ScAl7N8 (Cm, #8), substitutional Pt on the Sc site, ordered alloy
functional: DD-RSH-CAM
nearest-neighbor Pt-N distance (charge state 0): 2.07 Å
distance of the Pt atom from the lattice site, charge 0: 0.09 Å
nearest-neighbor Pt-N distance (charge state -1): 2.11 Å
distance of the Pt atom from the lattice site, charge -1: 0.33 Å
nearest-neighbor Pt-N distance (charge state -2): 2.08 Å
distance of the Pt atom from the lattice site, charge -2: 0.51 Å

W_Al substitution at the Σ3 (111)[1-10] STGB in CsCl-type RuAl, solute coverage 6.49 atoms/nm²
functional: PBEsol + Landauer transport
remark: the same calculation in r2SCAN missed its lab check on pure metals' clean boundaries; the solute hardly binds there; the solute's site lies off the boundary plane; may not be converged
Δγ_GB (specific resistance change from the clean GB): 1.05 fΩ m²
ASR (area-specific resistance): 2.54 fΩ m²
electron reflection coefficient R (mean): 77.9 %
G/A (Landauer): 0.3062 ×10¹⁵ S/m²

cubic yttrium sesquioxide (Ia-3, #206), substitutional Ge on the Y site adjacent to substitutional Ca on the Y site, charge +1, spin 1/2, on the Y site with 6 O at a mean 2.28 Å and the Y site with 6 O at a mean 2.28 Å, about C1 symmetry, nucleus: Y with 6 O at 2.20 to 2.46 Å, 2.23 Å from the atom with the most spin
functional: DD-PBE0 on HSE06 geometries
N↑ − N↓ in the atom's Voronoi cell: -0.012 electrons

monoclinic hafnium(IV) oxide (P2_1/c, #14), substitutional W on the Hf site adjacent to substitutional La on the Hf site, charge -2, spin 3/2, about C1 symmetry, nucleus: Hf with 7 O at 2.01 to 2.25 Å, 3.87 Å from the atom with the most spin
functional: DD-PBE0 on HSE06 geometries
remark: hardly checked against measurements for such a metal; the isotropic part lacks core polarization
isotropic hyperfine coupling constant of ¹⁷⁷Hf: 5.21 MHz
¹⁷⁷Hf anisotropic hyperfine parameter b (A∥ = a + 2b): -0.34 MHz

a-InGaZnO (In:Ga:Zn = 5:1:6), Zn atom (neighbours O at 1.97, 2.01 and 2.01 Å; H at 1.66 Å; nearest metal Zn at 2.85 Å; 1.66 Å from the defect) at an O vacancy holding two H (charge 0; as two H on metals; the missing O was bonded to 4 Zn; nearest metals Zn at 1.9 Å, Zn at 1.9 Å, Zn at 1.9 Å, Zn at 2.2 Å and Ga at 3.5 Å)
functional: LAK on r2SCAN geometries
remark: such values missed their lab check; a learned potential made the glass
C_Q (e²qQ/h) of ⁶⁷Zn: 33.9 MHz
EFG asymmetry parameter η: 0.31

adsorbate-free Ge(001)-(2×1), reaction H2S(g) → SH* + H* (dissociative adsorption) at the two atoms of one dimer (bare Ge and bare Ge), periodic surface cell, 2.56 nm²
functional: transition-state theory on rev-vdW-DF2//r2SCAN+rVV10
remark: r2SCAN+rVV10 missed its lab check on barriers
log10 of the number of barrier crossings per second per free site from the gas at 1 Torr, 300 °C: 4.5
log10 of the number of barrier crossings per second per free site from the gas at 1 Torr, 400 °C: 4.1
log10 of the number of barrier crossings per second per free site from the gas at 1 Torr, 500 °C: 3.9
log10 of the surface reaction rate constant in s⁻¹, starting from the adsorbed state, at 300 °C: 9.6
log10 of the surface reaction rate constant in s⁻¹, starting from the adsorbed state, at 400 °C: 9.9
log10 of the surface reaction rate constant in s⁻¹, starting from the adsorbed state, at 500 °C: 10.2

substitutional hydrogen on an oxygen site, H_O, in amorphous indium silicon zinc oxide (In:Si:Zn = 3:1:2), site-averaged, Fermi level at the conduction band minimum (n-type limit), ½O2 and ½H2 references
functional: DFT (r2SCAN)
remark: a learned potential made the glass; not checked against measurements; some of its traps are shallow in r2SCAN, and may ionise in a larger cell; at some sites another trap is over 1 eV lower
defect formation energy, q = -1: 4.60 eV

uncovered Cu(111) substrate, one impact of a neutral 5 eV F atom, target at 0 K, bombarded at normal incidence, line of incidence 0.71 and 1.90 Å from two Cu atoms in the top surface plane, depth zero at the highest host atom, negative on the vacuum side
functional: r2SCAN molecular dynamics
remark: the total energy wasn't well conserved; one trajectory, not a mean
projectile kinetic energy at 1.1 fs: 6.96 eV
projectile kinetic energy at 8.3 fs: 8.15 eV
projectile kinetic energy at 15.1 fs: 8.04 eV
projectile kinetic energy at 21 fs: 2.41 eV
projectile kinetic energy at 25.5 fs: 3.73 eV
projectile kinetic energy at 35 fs: 4.42 eV